Computed values

According to DFT-r2SCAN, YbAl$_{2}$Ge$_{2}$ [P$\bar{3}$m1] has an elongation of the equilibrium shape of 1.01, a flatness of the equilibrium shape of 1, a share of the equilibrium shape on its main form of face of 42 %, a mean surface energy of the equilibrium shape of 0.938 J/m², a formation energy of a 5 nm particle of -0.343 eV per atom and a sphericity of the equilibrium shape of 0.94. At the DFT-r2SCAN level, L12 Pt$_{3}$Zn [Pm$\bar{3}$m] shows an elongation of the equilibrium shape of 1, a flatness of the equilibrium shape of 1, a share of the equilibrium shape on its main form of face of 58 %, a mean surface energy of the equilibrium shape of 1.652 J/m², a formation energy of a 5 nm particle of -0.168 eV per atom and a sphericity of the equilibrium shape of 0.94. At the DFT-r2SCAN level, monosodium cyanamide [Pbcm] shows an elongation of the equilibrium shape of 1.67, a flatness of the equilibrium shape of 1.02, a share of the equilibrium shape on its main form of face of 26 %, a mean surface energy of the equilibrium shape of 0.29 J/m², a formation energy of a 5 nm particle of -0.321 eV per atom and a sphericity of the equilibrium shape of 0.906. According to DFT-r2SCAN, Ti$_{2}$V$_{2}$C$_{3}$ [C2/m] has an elongation of the equilibrium shape of 1.04, a flatness of the equilibrium shape of 1.04, a share of the equilibrium shape on its main form of face of 64.1 %, a mean surface energy of the equilibrium shape of 2.23 J/m², a formation energy of a 5 nm particle of -0.601 eV per atom and a sphericity of the equilibrium shape of 0.83. At the DFT-r2SCAN level, Ba$_{3}$NiO$_{4}$ [R$\bar{3}$c] shows an elongation of the equilibrium shape of 1, a flatness of the equilibrium shape of 1.18, a share of the equilibrium shape on its main form of face of 51 %, a mean surface energy of the equilibrium shape of 0.674 J/m², a formation energy of a 5 nm particle of -2.273 eV per atom and a sphericity of the equilibrium shape of 0.95. According to r2SCAN+rVV10, stannite-type copper cadmium tin selenide has an elongation of the equilibrium shape of 1, a flatness of the equilibrium shape of 1.38, a share of the equilibrium shape on its main form of face of 25 %, a mean surface energy of the equilibrium shape of 0.542 J/m², a formation energy of a 5 nm particle of -0.330 eV per atom and a sphericity of the equilibrium shape of 0.94. According to DFT-r2SCAN, PrNiSi$_{2}$ [Cmcm] has an elongation of the equilibrium shape of 1.09, a flatness of the equilibrium shape of 1.019, a share of the equilibrium shape on its main form of face of 31 %, a mean surface energy of the equilibrium shape of 1.44 J/m², a formation energy of a 5 nm particle of -0.638 eV per atom and a sphericity of the equilibrium shape of 0.97. According to DFT-r2SCAN, Sc3SnO [P4/mbm] has an elongation of the equilibrium shape of 1, a flatness of the equilibrium shape of 1.03, a share of the equilibrium shape on its main form of face of 48 %, a mean surface energy of the equilibrium shape of 1.14 J/m², a formation energy of a 5 nm particle of -1.470 eV per atom and a sphericity of the equilibrium shape of 0.95. According to r2SCAN+rVV10, Ga4SnSb2Se [I-42m] has an elongation of the equilibrium shape of 1.13, a flatness of the equilibrium shape of 1, a share of the equilibrium shape on its main form of face of 40 %, a mean surface energy of the equilibrium shape of 0.68 J/m², a formation energy of a 5 nm particle of -0.080 eV per atom and a sphericity of the equilibrium shape of 0.96. According to DFT-r2SCAN, V$_{6}$FeGa [Pm$\bar{3}$] has an elongation of the equilibrium shape of 1, a flatness of the equilibrium shape of 1, a share of the equilibrium shape on its main form of face of 32 %, a mean surface energy of the equilibrium shape of 2.643 J/m², a formation energy of a 5 nm particle of 0.101 eV per atom and a sphericity of the equilibrium shape of 0.98. According to DFT-r2SCAN, Nb$_{3}$B$_{2}$ [P4/mbm] has an elongation of the equilibrium shape of 1, a flatness of the equilibrium shape of 1.04, a share of the equilibrium shape on its main form of face of 36.4 %, a mean surface energy of the equilibrium shape of 3.13 J/m², a formation energy of a 5 nm particle of -0.404 eV per atom and a sphericity of the equilibrium shape of 0.96. According to DFT-r2SCAN, LiPt3B [P-62m] has an elongation of the equilibrium shape of 1.09, a flatness of the equilibrium shape of 1, a share of the equilibrium shape on its main form of face of 33 %, a mean surface energy of the equilibrium shape of 1.709 J/m², a formation energy of a 5 nm particle of -0.371 eV per atom and a sphericity of the equilibrium shape of 0.96. According to DFT-r2SCAN, stannite Cu2CdGeSe4 [I-42m] has an elongation of the equilibrium shape of 1, a flatness of the equilibrium shape of 1.521, a share of the equilibrium shape on its main form of face of 36 %, a mean surface energy of the equilibrium shape of 0.43 J/m², a formation energy of a 5 nm particle of -0.337 eV per atom and a sphericity of the equilibrium shape of 0.92. At the DFT-r2SCAN level, NaBa2O [Cmme] shows an elongation of the equilibrium shape of 1.47, a flatness of the equilibrium shape of 1.009, a mean surface energy of the equilibrium shape of 0.27 J/m², a formation energy of a 5 nm particle of -1.329 eV per atom and a sphericity of the equilibrium shape of 0.92. According to DFT-r2SCAN, Co$_{3}$Si [P6$_{3}$/mmc] has an elongation of the equilibrium shape of 1.04, a flatness of the equilibrium shape of 1, a share of the equilibrium shape on its main form of face of 43 %, a mean surface energy of the equilibrium shape of 1.846 J/m², a formation energy of a 5 nm particle of 0.015 eV per atom and a sphericity of the equilibrium shape of 0.92. According to r2SCAN+rVV10, Cs2GeTe4 [Pnma] has an elongation of the equilibrium shape of 1.43, a flatness of the equilibrium shape of 1.041, a share of the equilibrium shape on its main form of face of 40 %, a mean surface energy of the equilibrium shape of 0.30 J/m², a formation energy of a 5 nm particle of -0.631 eV per atom and a sphericity of the equilibrium shape of 0.91. According to r2SCAN+rVV10, LaIr3Ge2 [P6/mmm] has an elongation of the equilibrium shape of 1, a flatness of the equilibrium shape of 1.06, a share of the equilibrium shape on its main form of face of 44 %, a mean surface energy of the equilibrium shape of 1.716 J/m², a formation energy of a 5 nm particle of -0.482 eV per atom and a sphericity of the equilibrium shape of 0.95. According to DFT-r2SCAN, Zr6As2O [C2/m] has an elongation of the equilibrium shape of 1.11, a flatness of the equilibrium shape of 1.049, a share of the equilibrium shape on its main form of face of 36 %, a mean surface energy of the equilibrium shape of 1.64 J/m², a formation energy of a 5 nm particle of -1.085 eV per atom and a sphericity of the equilibrium shape of 0.94. At the DFT-r2SCAN level, Sc$_{6}$CuAl$_{3}$ [P2$_{1}$/m] shows an elongation of the equilibrium shape of 1.02, a flatness of the equilibrium shape of 1.039, a share of the equilibrium shape on its main form of face of 23 %, a mean surface energy of the equilibrium shape of 1.35 J/m², a formation energy of a 5 nm particle of -0.120 eV per atom and a sphericity of the equilibrium shape of 0.95. At the r2SCAN+rVV10 level, Sr$_{2}$Ta$_{5}$O$_{9}$ [P4/mmm] shows an elongation of the equilibrium shape of 1, a flatness of the equilibrium shape of 1.13, a share of the equilibrium shape on its main form of face of 30 %, a mean surface energy of the equilibrium shape of 1.721 J/m², a formation energy of a 5 nm particle of -2.685 eV per atom and a sphericity of the equilibrium shape of 0.91. At the r2SCAN+rVV10 level, HfCo3B2 [P6/mmm] shows an elongation of the equilibrium shape of 1.04, a flatness of the equilibrium shape of 1, a share of the equilibrium shape on its main form of face of 24 %, a mean surface energy of the equilibrium shape of 3.37 J/m², a formation energy of a 5 nm particle of -0.247 eV per atom and a sphericity of the equilibrium shape of 0.98. At the DFT-r2SCAN level, orthorhombic CaVO$_{3}$ shows an elongation of the equilibrium shape of 1.02, a flatness of the equilibrium shape of 1.13, a share of the equilibrium shape on its main form of face of 30 %, a mean surface energy of the equilibrium shape of 1.09 J/m² and a formation energy of a 5 nm particle of -2.931 eV per atom. According to r2SCAN+rVV10, tribarium diarsenate [R$\bar{3}$m] has an elongation of the equilibrium shape of 1, a flatness of the equilibrium shape of 1.22, a share of the equilibrium shape on its main form of face of 28 %, a mean surface energy of the equilibrium shape of 0.82 J/m², a formation energy of a 5 nm particle of -2.489 eV per atom and a sphericity of the equilibrium shape of 0.946. At the r2SCAN+rVV10 level, HgIn$_{4}$Te$_{3}$ [P2/c] shows an elongation of the equilibrium shape of 1.07, a flatness of the equilibrium shape of 1.05, a mean surface energy of the equilibrium shape of 0.38 J/m², a formation energy of a 5 nm particle of -0.200 eV per atom and a sphericity of the equilibrium shape of 0.89.